First-principles data

Compound & Space group & System & measured & Method & Remark & Result \\
\hline
Mg$_{2}$Pd$_{4}$Sn$_{3}$ & - & film, in (001) orientation,, about 9 Å thick ({0001} on the underlying hexagonal axes), with Si for the outermost Sn & - & HSE12s & doubtful & vacuum work function 5.02 eV \\
chalcopyrite CuAlSe$_{2}$ & - & point defect $\mathrm{Pd_{Al}}$, 1 in 10 & - & GGA-PBEsol & doubtful: the moment doesn't fit the electron count, so bands are partly filled on this k-mesh & net spin magnetic moment per cell 0.750 μB; largest atomic spin magnetic moment 0.213 μB \\
ordered Sc$_{0.8}$In$_{0.2}$N & R$\bar{3}$m & point defect $\mathrm{V_{Sc}}^{×}$ (site 1 of 2), 30-atom cell & - & r²SCAN & - & mean radial displacement of the defect's first coordination shell (positive outward) 0.152 Å; largest displacement of a host atom 0.156 Å \\
GdSn2 & Cmcm & (010) surface, 8.1 Å film & - & GGA-PBEsol & - & vacuum work function 4.10 eV \\
Fe$_{2}$Co$_{3}$Ge & P$\bar{3}$m1 & - & - & PBEsol+DMFT & - & highest long-lived on-site d-electron moment in the paramagnetic (PM) phase 2.512 μB; maximum short-time (τ = 0) d-shell moment 2.732 μB \\
RbTlTaSBr$_{5}$ & Imm2 & - & - & r²SCAN & - & effective mass of electrons 1.20 m_0 \\
Zn$_{2}$SnO$_{4}$(110) & Cmmm & 9.6 Å film & Zn2SnO4 (Fd-3m): electron affinity 4.33 eV & HSE & - & electron affinity (EA) 4.19 eV \\
Ca$_{5}$Mg$_{4}$Al & P4/mmm & point defect $\mathrm{V_{Ca}}^{×}$ (site 1 of 3), 40-atom cell & - & OFR2 & - & density of electronic states g(E) within roughly 0.4 eV on either side of the Fermi level 0.747 states/eV per atom \\
NbWS$_{4}$ & R3m & point defect $\mathrm{Se_{S}}$ (site 3 of 8), 1 in 24 & - & rVV10 & doubtful: it relaxed to a cell whose proportions differ from the given one's by over 8% & substitutional energy 0.64 eV \\
SrLa$_{2}$(110) & I4/mmm & 7.9 Å film & - & GGA-PBEsol & - & vacuum work function 2.77 eV \\
Pd$_{12}$AuSn$_{3}$ & P4/mmm & - & - & GGA-PBEsol & - & density of electronic states g(E) within roughly 0.4 eV on either side of the Fermi level 0.725 states/eV per atom \\
Ba$_{2}$YPdO$_{6}$ & Fm$\bar{3}$m & - & - & r²SCAN & - & lattice constant a 8.347 Å \\
SrCo$_{2}$N$_{2}$(100) & I4/mcm & 12.0 Å film & - & HISS+SOC & - & calculated bandgap 0.81 eV \\
MgCdZnO$_{3}$ & P$\bar{4}$m2 & point defect $\mathrm{N_{O}}$ (next to 2 Cd and 2 Zn), 1 in 24 & - & r2SCAN+rVV10 & - & net spin magnetic moment per cell 1 μB; largest atomic spin magnetic moment 0.582 μB \\
SrAu$_{2}$Al$_{2}$(100) & P4/nmm & 8.9 Å film & - & GGA-PBEsol & - & density of electronic states g(E) within roughly 0.2 eV on either side of the Fermi level 0.499 states/eV per atom \\
Ti$_{8}$In & I4/mmm & - & - & MACE-MPA-0 (machine-learned potential) & - & volume 17.8 Å^3/atom \\